- orthorhombic Mg3O4Zn (Pmm2), neutral copper at an interstitial site, biaxially strained by +0.75% in the (010) plane ({0001} in hexagonal notation), cell of 32 atoms: PBEsol maximum atomic displacement in the host lattice 0.281 Å
- trigonal Ga2H2Sr (P-3m1), neutral native hydrogen interstitial, 30-atom supercell: PBE maximum atomic displacement in the host lattice 0.379 Å
- monoclinic GeN4Si2 (Pm), neutral native germanium interstitial, 42-atom supercell: PBEsol maximum atomic displacement in the host lattice 0.326 Å
- hexagonal NZr (P63/mmc), neutral hydrogen at an interstitial site, 36-atom supercell: r²SCAN maximum atomic displacement in the host lattice 0.050 Å
- monoclinic NbP2 (C2/m), neutral boron at an interstitial site, 36-atom supercell: PBEsol maximum atomic displacement in the host lattice 0.271 Å
- B2NP (R3m), neutral B interstitial, 28-atom cell: PBEsol maximum atomic displacement in the host lattice 0.732 Å
- Si2CGe (P-4m2), neutral Ge-on-Si antisite (next to 2 C), 32-atom cell: PBEsol maximum atomic displacement in the host lattice 0.086 Å
- α-Fe, neutral hydrogen at an interstitial site, 32-atom supercell: PBEsol maximum atomic displacement in the host lattice 0.079 Å
- monoclinic NbO4Y (P2/c), neutral missing oxygen atom (3-fold site), 24-atom supercell: PBEsol maximum atomic displacement in the host lattice 0.209 Å
- hexagonal Hg3Li (P63/mmc), neutral hydrogen at an interstitial site, biaxial ε_∥ = +1.2% on (0001), 24 atoms/cell: PBEsol maximum atomic displacement in the host lattice 0.083 Å
- O3-NaCoO2 (R-3m), neutral Li interstitial, 28-atom cell: PBEsol maximum atomic displacement in the host lattice 0.333 Å
- cubic OS3Zn4 (P-43m), neutral hydrogen at an interstitial site, 32-atom supercell: PBE maximum atomic displacement in the host lattice 0.945 Å
- monoclinic GaO7VY2 (Cm), neutral missing oxygen atom (site 1 of 5), 33-atom supercell: PBEsol maximum atomic displacement in the host lattice 0.267 Å
- O2V(R), neutral hydrogen at an interstitial site, 24-atom supercell: PBEsol maximum atomic displacement in the host lattice 0.223 Å
- ZnPb (Pm-3m), neutral O interstitial, 32-atom cell: PBE maximum atomic displacement in the host lattice 0.752 Å
- monoclinic HfO4Zr (P21/m), neutral missing oxygen atom (site 3 of 4), 24-atom supercell: PBE maximum atomic displacement in the host lattice 0.113 Å
- hexagonal Mo3Se8W (P-6m2), neutral oxygen at an interstitial site, 36-atom supercell: r2SCAN+D3(BJ) (remark: doubtful: the cells may differ in a second way, such as a distortion that only some of them made, so their differences needn't come from the stated change) maximum atomic displacement in the host lattice 1.667 Å
- wurtzite AlN (P63mc), neutral N interstitial, 36-atom cell: PBE maximum atomic displacement in the host lattice 0.624 Å
- monoclinic AgCCd2Cl (Pm), neutral native chlorine interstitial, 30-atom supercell: PBE maximum atomic displacement in the host lattice 0.853 Å
- trigonal MoN2W (P3m1), neutral carbon at an interstitial site, 36-atom supercell: PBEsol maximum atomic displacement in the host lattice 1.150 Å
- rhombohedral C2MoSi (R3m), neutral oxygen at an interstitial site, 28-atom supercell: PBE maximum atomic displacement in the host lattice 0.501 Å
- hexagonal InGaO3 (P63/mmc), neutral Ga interstitial, 30-atom cell: PBEsol maximum atomic displacement in the host lattice 1.639 Å
- triclinic LaO3Y (P1), neutral hydrogen at an interstitial site, 30-atom supercell: PBE maximum atomic displacement in the host lattice 0.463 Å
- trigonal Br3I3La2 (P3), neutral oxygen at an interstitial site, 24-atom supercell: PBEsol maximum atomic displacement in the host lattice 0.825 Å
- rock-salt ClNa (Fm-3m), neutral copper at an interstitial site, 32-atom supercell: PBEsol maximum atomic displacement in the host lattice 0.325 Å
- trigonal AlAs3InSc (P3m1), neutral native arsenic interstitial, 24-atom supercell: PBEsol maximum atomic displacement in the host lattice 0.735 Å
- infinite-layer CaCuO2, neutral missing oxygen atom, 32-atom supercell: PBEsol maximum atomic displacement in the host lattice 0.134 Å
- trigonal HfS4Ti (P-3m1), neutral native hafnium interstitial, 24-atom supercell: PBE+D3(BJ) maximum atomic displacement in the host lattice 0.155 Å
- MoSi2-type CuHf2, neutral oxygen at an interstitial site, 27-atom supercell: r²SCAN maximum atomic displacement in the host lattice 0.107 Å
- rhombohedral GaInS2 (R3m), neutral oxygen at an interstitial site, 28-atom supercell: PBE+D3(BJ) maximum atomic displacement in the host lattice 0.553 Å
- Hf3ZrO8 (I-42m), neutral O vacancy (next to 2 Hf), 24-atom cell: PBE maximum atomic displacement in the host lattice 0.107 Å
- trigonal GeSi3 (P3m1), neutral lithium at an interstitial site, 36-atom supercell: PBE maximum atomic displacement in the host lattice 0.075 Å